Simulation summary

Q: What does HSE06 hybrid DFT give for Tc on Hf's site in monoclinic HfO2 (P21/c) (net spin 3 μB at charge 0 and 2 μB at charge -1)?
A: The ΔQ (0/-1) is 1.44 amu^½ Å and the largest atomic displacement between the 0 and -1 charge states is 0.13 angstrom.